Task: estimate the r2SCAN result for YMg3Rh8 (R3m).
Answer: nearest neighbours (Rh–Rh) 2.57 Å, nearest neighbours (Mg–Rh) 2.93 Å and nearest neighbours (Y–Rh) 3.03 Å

Q: What does r2SCAN+U give for Ra<sub>3</sub>CoO<sub>5</sub> (I4/mcm)?
A: The nearest neighbours (Co–O) is 1.80 Å and the nearest neighbours (Ra–O) is 2.74 Å.

Q: What does r2SCAN give for Ti<sub>6</sub>BP<sub>2</sub> (P-62m)?
A: The nearest neighbours (Ti–B) is 2.31 Å and the nearest neighbours (Ti–P) is 2.55 Å.

Task: estimate the r2SCAN result for CoTi<sub>5</sub>Se<sub>10</sub> (P-1).
Answer: nearest neighbours (Ti–Se) 2.52 Å and nearest neighbours (Co–Se) 2.54 Å

Task: estimate the r2SCAN result for SrNi<sub>2</sub>Sn (Pmma).
Answer: nearest neighbours (Ni–Ni) 2.51 Å, nearest neighbours (Ni–Sn) 2.56 Å and nearest neighbours (Sr–Ni) 2.89 Å

Task: estimate the r2SCAN+rVV10 result for TaF<sub>5</sub> (Pnma).
Answer: nearest neighbours (Ta–F) 1.82 Å

Task: estimate the r2SCAN+U result for KMn<sub>8</sub>O<sub>16</sub> (P-1).
Answer: nearest neighbours (Mn–O) 1.88 Å and nearest neighbours (K–O) 2.87 Å

Q: What does r2SCAN give for La2RuAl (Cm)?
A: The nearest neighbours (Ru–Al) is 2.55 Å and the nearest neighbours (La–Ru) is 2.85 Å.

Q: What does r2SCAN+rVV10 give for C<sub>12</sub>H<sub>12</sub>NaO<sub>12</sub>Y (C222<sub>1</sub>)?
A: The nearest neighbours (H–O) is 0.97 Å, the nearest neighbours (H–C) is 1.08 Å, the nearest neighbours (C–O) is 1.25 Å, the nearest neighbours (C–C) is 1.38 Å, the nearest neighbours (Y–O) is 2.28 Å and the nearest neighbours (Na–O) is 2.31 Å.

Q: What does r2SCAN+rVV10 give for C<sub>10</sub>H<sub>12</sub>F<sub>6</sub>NO<sub>2</sub>P (P-1)?
A: The nearest neighbours (H–O) is 0.97 Å, the nearest neighbours (C–H) is 1.08 Å, the nearest neighbours (C–N) is 1.33 Å, the nearest neighbours (C–O) is 1.34 Å, the nearest neighbours (C–C) is 1.37 Å and the nearest neighbours (P–F) is 1.61 Å.

Q: What does r2SCAN+rVV10 give for C<sub>13</sub>H<sub>13</sub>Cl<sub>3</sub>CuN<sub>4</sub>O<sub>2</sub> (P-1)?
A: The nearest neighbours (H–Cl) is 2.10 Å.

Q: What does r2SCAN+rVV10 give for B<sub>6</sub>N<sub>6</sub>H<sub>10</sub> (C2/c)?
A: The nearest neighbours (N–H) is 1.01 Å, the nearest neighbours (B–H) is 1.20 Å and the nearest neighbours (B–N) is 1.42 Å.